Simulation summary

fluorinated monoclinic HfO2(-111), with 18.3 F per nm², after adding 6.1 HF per nm², one impact of a neutral 50 eV Ar atom, incident along the normal, on a line that passes 1.12 Å from H 2.2 Å below the top and 0.58 Å from O 2.9 Å below the top, slab at 0 K, depths below the host's highest atom, negative above it
functional: r2SCAN molecular dynamics
remark: one trajectory, not a mean
depth of the impinging particle after 269.9 fs of simulation time: -0.36 Å

α-quartz SiO2(0001) (9.7 geminal silanols per nm²) with 6.3 OH per nm² replaced by F, one impact of a neutral 50 eV Ar atom, incident along the normal, aimed at a point 0.1 Å from the highest Si atom, on a line that passes 1.10 Å from F 0.1 Å above the top and 1.50 Å from O 0.4 Å below the top, slab at 0 K, depths below the host's highest atom, negative above it
functional: r2SCAN molecular dynamics
remark: one trajectory, not a mean
depth of the impinging particle after 0.8 fs of simulation time: -3.20 Å
depth of the impinging particle after 5 fs of simulation time: -2.55 Å
depth of the impinging particle after 9.2 fs of simulation time: -1.90 Å
depth of the impinging particle after 13.6 fs of simulation time: -1.26 Å
depth of the impinging particle after 18.6 fs of simulation time: -0.63 Å
depth of the impinging particle after 22.2 fs of simulation time: -0.30 Å

rearranged amorphous Si3N4 with F and NH, one impact of a neutral 25 eV Ne atom, incident along the normal, aimed at a point 0.1 Å from the highest Si atom, on a line that passes 0.69 Å from F 0.6 Å above the top and 0.10 Å from Si 0.8 Å below the top, slab at 0 K, depths below the host's highest atom, negative above it
functional: r2SCAN molecular dynamics
remark: one trajectory, not a mean; a learned potential made the glass
depth of the impinging particle after 31.6 fs of simulation time: -0.70 Å
depth of the impinging particle after 40.6 fs of simulation time: -0.65 Å
depth of the impinging particle after 49.6 fs of simulation time: -0.71 Å
depth of the impinging particle after 64.6 fs of simulation time: -0.96 Å
depth of the impinging particle after 87.1 fs of simulation time: -1.56 Å

1L-MoS2, one impact of a neutral 5 eV O atom, incident along the normal, aimed at a point 0.1 Å from the highest Mo atom, on a line that passes 1.77 Å from S at the top and 1.80 Å from S at the top, slab at 0 K, depths below the host's highest atom, negative above it
functional: r2SCAN molecular dynamics
remark: one trajectory, not a mean
depth of the impinging particle after 1.2 fs of simulation time: -2.86 Å
depth of the impinging particle after 9.2 fs of simulation time: -2.23 Å
depth of the impinging particle after 17.3 fs of simulation time: -1.60 Å
depth of the impinging particle after 25.8 fs of simulation time: -0.98 Å
depth of the impinging particle after 35.2 fs of simulation time: -0.37 Å
depth of the impinging particle after 50 fs of simulation time: -0.05 Å

Si(100)-(2×1), with one F on each dimer atom, one impact of a neutral 25 eV Cl atom, incident along the normal, aimed at a point 0.1 Å from the highest Si atom, on a line that passes 0.59 Å from F 1.5 Å above the top and 0.10 Å from Si at the top, slab at 0 K, depths below the host's highest atom, negative above it
functional: r2SCAN molecular dynamics
remark: one trajectory, not a mean
depth of the impinging particle after 0.8 fs of simulation time: -4.68 Å
depth of the impinging particle after 6.2 fs of simulation time: -4.05 Å
depth of the impinging particle after 11.6 fs of simulation time: -3.42 Å
depth of the impinging particle after 17.3 fs of simulation time: -2.79 Å
depth of the impinging particle after 21 fs of simulation time: -2.44 Å
depth of the impinging particle after 25.3 fs of simulation time: -2.13 Å

dimerized Ge(100) (2×1) with a single Cl chemisorbed on every dimer atom, one impact of a neutral 25 eV Ar atom, incident along the normal, aimed at a point 0.1 Å from the highest Ge atom, on a line that passes 0.70 Å from Cl 2.0 Å above the top and 0.10 Å from Ge at the top, slab at 0 K, depths below the host's highest atom, negative above it
functional: r2SCAN molecular dynamics
remark: one trajectory, not a mean
depth of the impinging particle after 1.2 fs of simulation time: -5.65 Å
depth of the impinging particle after 7.1 fs of simulation time: -5.00 Å
depth of the impinging particle after 13 fs of simulation time: -4.35 Å
depth of the impinging particle after 19.3 fs of simulation time: -3.71 Å
depth of the impinging particle after 25.5 fs of simulation time: -3.22 Å
depth of the impinging particle after 29.5 fs of simulation time: -3.02 Å

pristine (100)-oriented Si0.5Ge0.5 surface with p(2×2)-ordered asymmetric dimers, one impact of a neutral 50 eV Ar atom, incident at 55° from the normal, on a line that passes 1.65 Å from Ge at the top and 1.99 Å from Ge 1.5 Å below the top, slab at 0 K, depths below the host's highest atom, negative above it
functional: r2SCAN molecular dynamics
remark: one trajectory, not a mean
depth of the impinging particle after 121.2 fs of simulation time: -4.27 Å